Relaxed structures from a DFT study of interstitial F at the perfect screw dislocation in GaAs (F-43m)

They can include metastable forms and reference structures, such as a clean host or a free molecule. Learned potentials proposed many of the starting structures, and made any amorphous part.

The defect in the dipole's cell (As288FGa288, charge -1), relaxed in r2SCAN:
577
Lattice="21.2493 -19.6576 2.0034 20.655 19.6576 -2.0062 0 0 16.0337" pbc="T T T"
Ga 30.106 10.239 -0.967
Ga 13.84 6.887 -0.675
Ga 27.775 7.058 -0.713
As 13.845 9.34 -0.743
As 27.767 9.498 -0.741
As 25.469 6.182 -0.566
Ga 16.159 10.176 -0.595
Ga 23.127 10.266 -0.565
As 16.157 12.632 -0.559
Ga 25.431 13.561 -0.592
As 18.507 6.124 -0.5
Ga 20.819 6.962 -0.483
As 20.812 9.42 -0.527
As 23.114 12.723 -0.503
Ga 18.465 13.475 -0.472
Ga 18.541 3.67 -0.362
As 18.441 15.929 -0.326
Ga 20.74 16.785 -0.296
Ga 40.731 0.403 0.023
As 20.663 19.234 -0.032
Ga 5.789 0.485 0.112
Ga 29.997 0.6 0.271
As 25.701 -3.655 0.385
Ga 14.122 -2.953 0.382
As 5.688 2.925 0.384
Ga 35.968 3.605 0.424
Ga 28.018 -2.808 0.472
As 33.658 2.736 0.585
Ga 8.003 3.698 0.62
As 11.853 -3.878 0.694
As 8.009 6.163 0.733
As 30.404 -6.947 0.838
Ga 11.811 -6.294 0.775
Ga 31.287 6.953 0.908
As 10.337 9.4 0.983
As 31.29 9.413 0.985
As 9.46 -6.962 1.122
Ga 10.33 6.94 1.063
Ga 32.713 -6.147 1.2
Ga 28.965 3.817 1.246
As 28.944 6.247 1.241
Ga 12.668 10.173 1.211
As 32.699 -3.664 1.292
As 12.725 2.785 1.33
Ga 26.612 10.295 1.304
As 15.016 6.09 1.377
Ga 24.31 6.996 1.445
As 17.326 9.378 1.428
As 24.295 9.456 1.424
As 26.612 12.754 1.372
Ga 14.983 13.449 1.429
Ga 7.041 -2.765 1.527
Ga 15.029 3.633 1.52
As 21.992 6.157 1.528
Ga 17.331 6.921 1.479
Ga 19.64 10.217 1.477
As 19.626 12.673 1.528
Ga 21.935 13.517 1.525
As 4.739 -3.636 1.586
Ga 35.031 -2.924 1.581
As 26.664 2.91 1.58
As 10.71 -0.566 1.659
As 19.702 2.851 1.684
Ga 22.005 3.699 1.669
As 21.899 15.97 1.682
As 34.89 -0.481 1.896
Ga 12.944 0.37 1.917
Ga 26.61 0.444 1.896
As 17.501 -0.453 2.024
As 24.341 -0.394 1.981
Ga 2.284 0.441 2.003
Ga 19.795 0.404 1.969
Ga 37.215 0.374 2.001
As 6.956 -0.33 2.096
As 20.01 -16.805 2.291
Ga 22.311 -15.95 2.307
As 22.197 -3.69 2.286
Ga 17.569 -2.904 2.274
Ga 24.499 -2.832 2.322
As 22.285 -13.497 2.444
As 19.922 -6.987 2.442
Ga 22.232 -6.142 2.445
As 15.268 -3.752 2.404
As 37.166 2.815 2.379
Ga 4.535 3.733 2.406
Ga 17.627 -12.745 2.494
Ga 24.595 -12.659 2.517
As 17.62 -10.286 2.544
As 24.593 -10.202 2.547
Ga 19.932 -9.443 2.492
Ga 15.278 -6.206 2.539
As 15.316 -13.587 2.595
As 26.911 -6.903 2.605
As 29.271 -3.63 2.61
Ga 10.61 -2.911 2.614
Ga 26.906 -9.358 2.679
As 9.174 3.015 2.722
Ga 32.469 3.63 2.732
Ga 12.964 -9.479 2.759
As 12.968 -7.028 2.774
Ga 29.243 -6.097 2.785
As 32.476 6.099 2.838
Ga 30.038 0.605 2.881
Ga 30.108 10.244 3.043
Ga 9.074 0.61 3.068
As 11.522 6.108 3.137
As 33.921 -7.034 3.2
Ga 8.288 -6.097 3.192
As 30.121 3.011 3.229
Ga 11.524 3.641 3.231
Ga 13.84 6.917 3.338
Ga 27.785 7.003 3.292
As 13.833 9.378 3.269
As 27.78 9.464 3.275
As 8.313 -3.625 3.364
Ga 31.568 -2.909 3.357
Ga 16.154 10.19 3.414
Ga 23.123 10.252 3.444
As 16.145 12.646 3.449
Ga 25.424 13.555 3.414
As 18.504 6.113 3.505
As 25.466 6.189 3.45
Ga 20.819 6.957 3.521
As 20.808 9.413 3.48
As 23.112 12.71 3.502
Ga 18.456 13.484 3.539
As 36.222 -3.755 3.566
Ga 3.544 -2.831 3.649
As 16.211 2.809 3.585
Ga 18.521 3.656 3.65
Ga 25.492 3.733 3.558
Ga 38.523 -2.905 3.695
As 23.182 2.892 3.688
As 18.426 15.94 3.687
Ga 20.726 16.794 3.718
As 38.456 -0.453 3.943
As 27.918 -0.332 3.874
As 3.386 -0.391 3.991
As 20.96 -0.422 3.997
Ga 16.261 0.37 3.966
Ga 23.239 0.443 3.967
Ga 33.898 0.368 4.048
Ga 40.748 0.404 3.998
As 20.636 19.243 3.993
As 13.933 -0.484 4.068
Ga 5.653 0.441 4.076
As 23.483 -16.768 4.286
Ga 18.823 -15.999 4.324
As 18.737 -3.726 4.293
Ga 21.038 -2.87 4.262
As 31.665 -0.568 4.305
Ga 18.76 -6.18 4.44
As 25.693 -3.637 4.39
Ga 14.075 -2.928 4.389
Ga 27.996 -2.764 4.442
As 5.71 2.91 4.395
Ga 35.981 3.63 4.449
As 18.804 -13.542 4.475
As 25.762 -13.472 4.528
Ga 21.114 -12.696 4.458
As 21.105 -10.239 4.499
Ga 23.419 -9.397 4.534
As 16.452 -7.022 4.529
As 23.411 -6.94 4.474
Ga 14.142 -12.766 4.643
Ga 16.454 -9.478 4.565
Ga 25.727 -6.095 4.564
As 33.68 2.782 4.631
Ga 28.075 -12.652 4.699
As 14.144 -10.312 4.713
As 28.077 -10.201 4.705
As 11.742 -3.663 4.68
Ga 7.997 3.835 4.681
Ga 11.756 -6.15 4.775
As 7.987 6.257 4.758
Ga 30.404 -9.424 4.935
As 30.415 -6.972 4.851
Ga 31.28 6.931 4.912
As 10.34 9.412 4.995
As 31.285 9.396 4.988
As 9.449 -6.947 5.139
Ga 10.334 6.955 5.071
Ga 32.766 -6.297 5.199
As 28.961 6.155 5.25
As 32.808 -3.883 5.277
Ga 28.97 3.683 5.346
Ga 12.667 10.183 5.254
Ga 26.605 10.287 5.305
As 12.718 2.734 5.369
As 15.011 6.072 5.38
As 17.324 9.374 5.431
As 24.291 9.448 5.433
As 26.598 12.741 5.378
Ga 7.06 -2.808 5.503
Ga 15.026 3.607 5.538
As 21.985 6.157 5.535
Ga 17.327 6.915 5.485
Ga 24.303 6.988 5.468
Ga 19.639 10.216 5.484
As 19.63 12.674 5.53
Ga 14.982 13.446 5.454
Ga 21.941 13.522 5.527
As 4.744 -3.649 5.588
Ga 35.076 -2.956 5.588
As 26.645 2.92 5.567
Ga 9.039 0.557 5.673
As 19.699 2.85 5.683
Ga 22.002 3.702 5.666
As 21.91 15.979 5.681
As 35.141 -0.508 5.926
Ga 19.777 0.401 5.945
Ga 26.747 0.481 5.856
As 17.495 -0.462 5.97
As 6.831 -0.387 6.026
As 24.438 -0.377 5.986
Ga 2.275 0.441 6.049
Ga 37.381 0.376 6.014
Ga 12.849 0.327 6.132
As 20.009 -16.807 6.291
Ga 22.31 -15.958 6.308
As 22.21 -3.68 6.303
Ga 17.558 -2.909 6.268
Ga 24.515 -2.819 6.341
As 15.259 -3.762 6.384
As 37.202 2.812 6.378
Ga 4.53 3.732 6.388
As 22.288 -13.503 6.451
Ga 17.628 -12.734 6.504
Ga 24.598 -12.661 6.526
Ga 19.935 -9.437 6.504
As 19.927 -6.981 6.455
Ga 15.273 -6.217 6.534
Ga 22.239 -6.135 6.457
As 15.317 -13.569 6.612
As 17.622 -10.277 6.557
As 24.589 -10.207 6.554
As 26.901 -6.928 6.606
As 29.23 -3.66 6.582
Ga 12.956 -9.487 6.735
Ga 26.908 -9.384 6.681
As 12.956 -7.03 6.722
As 9.169 2.87 6.654
Ga 29.224 -6.113 6.779
Ga 10.607 -3.016 6.827
Ga 32.421 3.631 6.772
As 31.65 -0.59 6.903
As 32.461 6.099 6.853
As 10.694 -0.59 7.083
As 11.508 6.101 7.14
Ga 30.102 10.225 7.052
Ga 8.266 -6.109 7.213
Ga 31.566 -3.013 7.162
Ga 11.479 3.639 7.207
As 33.915 -7.023 7.27
As 30.124 2.886 7.337
Ga 13.84 6.888 7.342
Ga 27.781 7.011 7.27
As 13.845 9.341 7.273
As 27.772 9.462 7.268
As 8.27 -3.651 7.403
Ga 16.158 10.177 7.423
Ga 23.125 10.266 7.449
Ga 25.43 13.561 7.426
As 18.508 6.122 7.513
As 25.465 6.175 7.462
Ga 20.82 6.961 7.532
As 20.811 9.42 7.489
As 16.155 12.632 7.458
As 23.113 12.724 7.51
Ga 18.464 13.475 7.546
As 36.216 -3.759 7.605
As 16.24 2.816 7.602
Ga 25.46 3.711 7.561
Ga 38.514 -2.907 7.72
Ga 3.559 -2.821 7.651
As 23.153 2.888 7.689
Ga 18.541 3.669 7.661
As 18.44 15.93 7.692
Ga 20.739 16.786 7.722
Ga 33.806 0.324 7.851
Ga 23.225 0.439 7.94
As 38.451 -0.46 8.016
As 3.485 -0.377 8.004
As 20.928 -0.42 7.989
As 27.795 -0.408 7.95
Ga 16.426 0.38 7.971
Ga 40.73 0.404 8.04
As 20.662 19.235 7.985
As 14.185 -0.505 8.056
Ga 5.788 0.486 8.129
As 23.473 -16.765 8.298
Ga 18.841 -15.988 8.332
As 18.719 -3.721 8.297
Ga 21.021 -2.868 8.265
Ga 29.994 0.567 8.301
Ga 18.748 -6.176 8.447
As 25.701 -3.657 8.404
Ga 14.12 -2.956 8.399
As 5.687 2.925 8.402
Ga 35.99 3.609 8.436
As 18.809 -13.536 8.481
As 25.764 -13.47 8.54
Ga 21.117 -12.695 8.463
As 21.108 -10.241 8.506
Ga 23.42 -9.401 8.543
As 16.437 -7.016 8.538
As 23.411 -6.947 8.484
Ga 28.021 -2.818 8.482
Ga 16.442 -9.474 8.575
Ga 25.726 -6.108 8.571
As 33.694 2.733 8.593
Ga 8.003 3.698 8.637
Ga 14.127 -12.752 8.655
Ga 28.071 -12.629 8.744
As 14.122 -10.287 8.723
As 28.077 -10.181 8.731
As 11.851 -3.883 8.71
Ga 11.807 -6.3 8.791
As 8.009 6.163 8.751
Ga 30.41 -9.41 8.949
As 30.405 -6.948 8.857
Ga 31.276 6.944 8.924
As 10.336 9.4 9.001
As 31.288 9.408 9.006
As 9.457 -6.972 9.139
Ga 10.33 6.94 9.081
Ga 32.714 -6.148 9.218
As 28.944 6.243 9.243
Ga 12.668 10.172 9.229
As 32.7 -3.666 9.31
As 12.726 2.785 9.348
Ga 26.624 10.28 9.325
Ga 28.907 3.81 9.363
As 15.017 6.09 9.393
As 17.326 9.377 9.444
As 24.296 9.466 9.433
As 26.615 12.745 9.381
Ga 14.983 13.449 9.448
Ga 7.04 -2.766 9.544
As 26.617 2.839 9.514
Ga 15.031 3.632 9.539
As 21.985 6.151 9.541
Ga 17.334 6.921 9.495
Ga 24.29 7.011 9.467
Ga 19.641 10.216 9.495
As 19.627 12.672 9.544
Ga 21.936 13.516 9.541
As 4.738 -3.636 9.602
Ga 35.032 -2.925 9.6
As 10.71 -0.567 9.676
As 19.714 2.852 9.699
Ga 22.026 3.691 9.707
As 21.899 15.97 9.697
As 34.891 -0.482 9.918
Ga 12.945 0.369 9.934
Ga 26.593 0.404 9.89
As 17.503 -0.453 10.04
As 24.324 -0.41 10
Ga 2.283 0.442 10.021
Ga 19.797 0.405 9.988
Ga 37.215 0.375 10.019
As 6.956 -0.33 10.113
As 20.008 -16.804 10.307
Ga 22.309 -15.95 10.323
As 22.19 -3.697 10.303
Ga 17.569 -2.903 10.291
Ga 24.49 -2.842 10.34
As 15.268 -3.752 10.42
As 37.17 2.816 10.399
Ga 4.533 3.733 10.424
As 22.284 -13.497 10.461
Ga 17.622 -12.744 10.509
Ga 24.595 -12.659 10.534
Ga 19.93 -9.445 10.509
As 19.919 -6.99 10.458
Ga 22.228 -6.147 10.462
As 15.31 -13.583 10.609
As 17.618 -10.285 10.56
As 24.593 -10.202 10.564
As 26.911 -6.904 10.622
Ga 15.277 -6.206 10.557
As 29.269 -3.628 10.629
Ga 10.61 -2.913 10.63
Ga 26.906 -9.358 10.696
As 9.175 3.015 10.739
Ga 32.517 3.619 10.729
Ga 12.959 -9.48 10.779
As 12.967 -7.028 10.791
Ga 29.242 -6.095 10.802
Ga 30.044 0.59 10.911
As 32.476 6.097 10.856
Ga 9.075 0.61 11.084
Ga 30.093 10.247 11.059
As 33.921 -7.035 11.218
Ga 8.287 -6.099 11.208
As 30.21 2.977 11.235
Ga 11.524 3.641 11.248
As 11.523 6.108 11.154
Ga 27.784 6.934 11.344
As 13.833 9.377 11.286
As 27.781 9.439 11.287
As 8.314 -3.626 11.379
Ga 31.571 -2.921 11.378
Ga 13.842 6.916 11.354
Ga 16.155 10.188 11.431
Ga 25.429 13.552 11.426
F 27.774 4.483 11.524
As 18.504 6.112 11.522
As 25.423 6.223 11.468
Ga 20.82 6.954 11.538
As 20.81 9.412 11.496
Ga 23.126 10.252 11.46
As 16.146 12.645 11.466
As 23.114 12.711 11.517
As 36.222 -3.755 11.585
As 16.217 2.81 11.602
Ga 25.625 3.765 11.561
Ga 18.458 13.483 11.555
Ga 38.522 -2.904 11.713
Ga 3.544 -2.83 11.665
As 23.238 2.909 11.705
Ga 18.531 3.655 11.667
As 18.427 15.939 11.703
Ga 20.727 16.793 11.735
As 27.905 -0.32 11.892
As 38.455 -0.453 11.961
As 3.385 -0.391 12.007
As 20.964 -0.42 12.014
Ga 16.264 0.372 11.983
Ga 40.747 0.404 12.017
Ga 23.237 0.468 11.982
As 20.636 19.242 12.01
As 13.936 -0.482 12.085
Ga 5.652 0.442 12.093
Ga 33.898 0.375 12.069
As 23.48 -16.768 12.304
Ga 18.824 -15.999 12.343
As 18.737 -3.725 12.309
Ga 21.036 -2.868 12.279
As 31.673 -0.584 12.326
As 25.69 -3.638 12.406
Ga 14.077 -2.926 12.405
As 5.709 2.91 12.411
As 18.801 -13.542 12.491
As 25.761 -13.471 12.545
Ga 21.111 -12.696 12.474
As 21.104 -10.24 12.515
As 16.453 -7.02 12.546
As 23.41 -6.941 12.491
Ga 18.76 -6.179 12.457
Ga 27.99 -2.751 12.454
Ga 35.985 3.63 12.474
Ga 16.455 -9.476 12.582
Ga 23.418 -9.397 12.551
Ga 25.726 -6.094 12.58
Ga 14.136 -12.764 12.661
Ga 28.074 -12.652 12.716
As 14.146 -10.309 12.73
As 28.076 -10.201 12.723
As 11.744 -3.66 12.696
As 33.687 2.786 12.661
Ga 7.997 3.835 12.697
Ga 11.757 -6.146 12.791
As 7.987 6.257 12.774
As 30.412 -6.97 12.87
Ga 31.323 6.978 12.946
Ga 30.403 -9.423 12.953
As 10.34 9.412 13.011
As 31.303 9.432 13.002
Ga 10.334 6.955 13.087
As 9.451 -6.944 13.154
Ga 32.766 -6.303 13.219
Ga 28.852 3.824 13.187
As 32.808 -3.89 13.3
As 29.017 6.279 13.347
Ga 12.668 10.181 13.272
Ga 26.613 10.29 13.301
As 12.72 2.735 13.385
As 15.013 6.072 13.397
As 17.326 9.374 13.447
As 26.599 12.744 13.394
Ga 7.06 -2.808 13.518
Ga 17.33 6.914 13.501
Ga 24.281 7.002 13.481
As 24.293 9.46 13.454
Ga 19.642 10.215 13.5
As 19.632 12.673 13.547
Ga 14.983 13.445 13.47
Ga 21.944 13.52 13.544
As 4.746 -3.652 13.601
Ga 35.075 -2.956 13.607
Ga 15.028 3.608 13.553
As 21.977 6.153 13.557
Ga 9.039 0.557 13.689
As 19.712 2.853 13.702
As 26.611 2.888 13.66
Ga 22.025 3.693 13.665
As 21.912 15.977 13.697
As 35.139 -0.507 13.946
Ga 26.735 0.473 13.899
As 17.499 -0.458 13.987
As 6.832 -0.387 14.042
As 24.428 -0.387 13.999
Ga 19.781 0.405 13.96
Ga 37.379 0.376 14.032
Ga 12.85 0.329 14.148
Ga 2.276 0.441 14.066
As 20.007 -16.807 14.311
Ga 22.308 -15.958 14.326
As 22.206 -3.684 14.319
Ga 17.562 -2.905 14.285
As 15.264 -3.755 14.401
Ga 24.507 -2.822 14.356
As 37.2 2.811 14.404
Ga 4.53 3.732 14.405
As 22.286 -13.503 14.467
Ga 17.627 -12.734 14.52
Ga 24.596 -12.661 14.543
Ga 19.934 -9.437 14.521
As 19.926 -6.982 14.472
Ga 22.237 -6.138 14.473
As 15.317 -13.569 14.628
As 17.623 -10.277 14.574
As 24.588 -10.207 14.571
As 26.9 -6.927 14.624
Ga 15.28 -6.207 14.551
As 29.223 -3.652 14.601
Ga 26.907 -9.383 14.698
As 12.966 -7.014 14.739
As 9.17 2.871 14.67
Ga 12.969 -9.466 14.751
Ga 29.22 -6.107 14.797
Ga 10.608 -3.013 14.843
Ga 32.377 3.631 14.798
As 31.645 -0.594 14.918
As 32.476 6.101 14.879
As 10.695 -0.588 15.099
Ga 8.266 -6.106 15.226
Ga 31.561 -3.016 15.18
Ga 11.479 3.639 15.222
As 11.508 6.101 15.156
As 33.916 -7.026 15.289
As 30.054 2.871 15.258
As 8.271 -3.647 15.419
As 36.217 -3.761 15.622
As 16.24 2.817 15.618
Ga 25.464 3.717 15.633
Ga 38.515 -2.908 15.737
Ga 3.561 -2.823 15.666
As 23.157 2.889 15.716
Ga 33.797 0.329 15.867
As 38.452 -0.461 16.033
As 3.486 -0.379 16.02
As 20.932 -0.418 16.007
As 27.796 -0.395 15.988
Ga 16.428 0.381 15.987
Ga 23.23 0.44 15.955
As 14.186 -0.503 16.073
As 23.474 -16.765 16.316
As 18.722 -3.72 16.315
Ga 21.023 -2.866 16.282
Ga 18.839 -15.989 16.354
As 18.809 -13.536 16.498
Ga 21.117 -12.695 16.48
As 21.108 -10.24 16.523
As 23.411 -6.946 16.501
Ga 18.751 -6.175 16.465
As 25.764 -13.47 16.556
Ga 16.445 -9.472 16.592
Ga 23.42 -9.4 16.561
As 16.44 -7.014 16.555
Ga 25.725 -6.106 16.588
Ga 14.138 -12.752 16.677
As 14.126 -10.285 16.738
As 28.077 -10.18 16.748
Ga 28.071 -12.629 16.76
Ga 30.41 -9.41 16.964
